Computed values

transition-state theory on HSE06-D3(BJ)//r2SCAN+rVV10 gives the reaction O-H* + HfCp2Me2 → O-Hf(C5H5)Me2* + CpH (HfCp2Me2 = bis(cyclopentadienyl)dimethylhafnium) at a full inhibitor layer of acetylacetone (enol) (bound by Hacac + OH* → C5H7O2* + H2O; 3.3 per nm²) on amorphous HfO2 film surface with an areal OH density of 6.7/nm² (in-plane cell area 1.19 nm², pressure of the gas 10 Pa) (remark: not checked against measurements; from a constrained structure, not a true saddle; one patch of a glass that a learned potential made; with estimated vibrations) a log10 of the rate constant from the adsorbed state in s⁻¹ at 250 °C of -29.1. transition-state theory on rev-vdW-DF2//r2SCAN+rVV10 gives the reaction iPrOH → C3H7O* + H* (by C-H scission; iPrOH = isopropanol) on bare W(110) (1.13 nm² cell, gas at 10 Pa) (remark: this method missed its lab check on sticking probabilities; a lower path may exist; with estimated vibrations) a log10 of the rate constant from the adsorbed state in s⁻¹ at 250 °C of 7.5. transition-state theory on HSE06-D3(BJ)//r2SCAN+rVV10 gives the reaction Mo(CO)6 → Mo(CO)5* + CO at a full inhibitor layer of pivalic acid (bound by tBuCOOH + OH* → C5H9O2* + H2O; 3.6 per nm²) on amorphous Al2O3 with 7.2 OH per nm² (1.11 nm² cell, gas at 10 Pa) (remark: not checked against measurements; from a constrained structure, not a true saddle; one patch of a glass that a learned potential made; the slab has a lower form; with estimated vibrations) a log10 of the rate constant from the adsorbed state in s⁻¹ at 250 °C of -47.8. transition-state theory on optB88-vdW//r2SCAN+rVV10 gives the reaction Hf(NMe2)4 → C8H23HfN4* + H* (by C-H scission; Hf(NMe2)4 = tetrakis(dimethylamido)hafnium) at a full inhibitor layer of butylphosphonic acid (bound by BuPO3H2 → PC4H10O3* + ½ H2; 5.4 per nm²), less one molecule per cell, on clean copper (111) surface (in-plane cell area 1.48 nm², pressure of the gas 10 Pa) (remark: not checked against measurements; a surface atom is drawn up, over an unknown barrier; from a constrained structure, not a true saddle; the inhibitors move aside, over an unknown barrier; the reference layer relaxed to a lower form; with estimated vibrations) a log10 of the rate constant from the adsorbed state in s⁻¹ at 250 °C of -17.2. transition-state theory on rev-vdW-DF2//r2SCAN+rVV10 gives the reaction [C4H7O]* + HfCp(NMe2)3 → NMe2* + [C4H7O]Hf(C5H5)(NMe2)2* (HfCp(NMe2)3 = (cyclopentadienyl)tris(dimethylamido)hafnium) at a full inhibitor layer of butanal (bound by butanal → C4H7O* + ½ H2; 3.8 per nm²), less one molecule per cell, on clean ruthenium (0001) surface (in-plane cell area 1.57 nm², pressure of the gas 10 Pa) (remark: not checked against measurements; from a constrained structure, not a true saddle; with estimated vibrations) a log10 of the rate constant from the adsorbed state in s⁻¹ at 250 °C of 0.1. transition-state theory on rev-vdW-DF2//r2SCAN+rVV10 predicts that the reaction [C4H8O]H* + Hf(NMe2)4 → [C4H8O]Hf(NMe2)3* + HNMe2 (Hf(NMe2)4 = tetrakis(dimethylamido)hafnium) at a full inhibitor layer of butanal (bound by butanal + H* → C4H9O*; 3.0 per nm²), less one molecule per cell, on hydroxylated monoclinic ZrO2(-111), with 4.5 bridging OH per nm² (1.33 nm² cell, gas at 10 Pa) (remark: not checked against measurements; an unconfirmed saddle; with estimated vibrations) has a log10 of the rate constant from the adsorbed state in s⁻¹ at 250 °C of 4.5. transition-state theory on ωB97M-V//r2SCAN+rVV10 predicts that the reaction O-H* + MoO2Cl2 → O-MoO2Cl* + HCl at a full inhibitor layer of ethanol (bound by EtOH + OH* → C2H5O* + H2O; 3.4 per nm²) on amorphous SiO2 film surface with an areal OH density of 4.1/nm² (in-plane cell area 1.45 nm², pressure of the gas 10 Pa) (remark: not checked against measurements; one patch of a glass that a learned potential made; the slab has a lower form; with estimated vibrations) has a log10 of the rate constant from the adsorbed state in s⁻¹ at 400 °C of 3.0. transition-state theory on rev-vdW-DF2//r2SCAN+rVV10 predicts that the reaction [CHO2]* + MoCl5 → Cl* + [CHO2]MoCl4 at a full inhibitor layer of HCOOH (bound by HCOOH + NH2* → CHO2* + NH3; 4.3 per nm²), less one molecule per cell, on non-crystalline Si3N4 with 4.3 surface NH2 and 4.3 surface NH per square nanometer (in-plane cell area 1.16 nm², pressure of the gas 10 Pa) (remark: not checked against measurements; an unconfirmed saddle; its edge-sharing tetrahedra may be unusually reactive; one patch of a glass that a learned potential made; the slab has a lower form; with estimated vibrations) has a log10 of the rate constant from the adsorbed state in s⁻¹ at 400 °C of 0.5.